First-principles data

r2SCAN run on chalcopyrite BeSiAs2, (110) slab, 3.8 Å film finished: VBM depth below vacuum = 5.9 eV
HSEsol run on alpha-quartz SiO2, (0001) slab, 9.2 Å film finished: calculated bandgap = 5.2 eV; vs experiment: bulk SiO2 (quartz, P3121): band gap = 9.0 eV (approximate)
r2SCAN run on PtCu in R-3m, No. 166, (10-11) slab, 4.6 Å film finished: N(E) within ~0.2 eV of EF = 0.747 states/eV per atom
PBE run on ordered Sn0.75Si0.25S2 in C2, No. 5 finished: crystal density = 3.167 g/cm³, mean nearest-neighbour (NN) spacing = 2.302 Å, cell length a = 8.795 Å, cell parameter along the b axis = 8.712 Å, length of lattice vector c = 8.770 Å, β (conventional cell) = 90.30 °
PBEsol run on ordered Si0.5Ge0.5 in Pm, No. 6 (remark: doubtful: it includes the strain energy of another functional's geometry) finished: formation energy = 0.0 eV per atom
PBE run on Ag2PdO2 in C2/m, No. 12, Li incorporated on the Pd sublattice (Li_Pd), 1 in 7 finished: calculated highest occupied to lowest unoccupied eigenvalue gap = 0.000 eV
HSE06 run on ordered SnS0.5Se1.5 in P-3m1, No. 164 finished: calculated bandgap = 1.2 eV
PBE0+D3(BJ)-ATM run on Li7BiO6 in R3, Cl substituting for O (5-fold site), 1 in 12 finished: calculated maximum bandgap in the neighbourhood of the Fermi energy = 1.964 eV, calculated highest occupied to lowest unoccupied eigenvalue gap = 1.721 eV, net spin magnetic moment per cell = 1 μB, largest on-site spin moment = 0.179 μB
HSE06@PBE run on Cd2HgS2Se in P3m1, No. 156, (11-20) slab, 6.4 Å film finished: calculated bandgap = 2.1 eV
r2SCAN run on Hf2ZrNbO8 in Amm2, No. 38, neutral Nb self-interstitial (Nb_i), 24-atom cell (remark: doubtful) finished: N(E) within ~0.4 eV of EF = 0.368 states/eV per atom
BLYP run on CoNiCu2 in Cm, No. 8, Pt incorporated on the Ni sublattice (Pt_Ni) (next to 4 Co, 6 Cu and 2 Ni), 16.7% Pt finished: N(E) within ~0.4 eV of EF = 0.989 states/eV per atom, spin polarization ratio near the Fermi energy = -62.73 %, net spin magnetic moment per cell = 12.12 μB, largest on-site spin moment = 1.650 μB
PBEsol run on Sn3SiGe4 in P-43m finished: atomic volume = 27 Å^3/atom
PBE0@PBE run on GaAlN2 in P-4m2 finished: calculated minimum direct band gap = 4.741 eV
vdW-DF-C09 run on LaYO3 in P2_1/m, No. 11, (010) slab, 3.7 Å film finished: E_surf = 1.3 J m⁻²
LDA run on CuPt-ordered In0.5Ga0.5Sb in R3m, No. 160, (11-20) slab, 6.7 Å film (remark: doubtful) finished: N(E) within ~0.2 eV of EF = 0.073 states/eV per atom
SevenNet-0 (machine-learned potential) run on ScAgSn in P31m, neutral Sc vacancy, 27-atom cell, from the pure elements finished: formation energy = 2.0 eV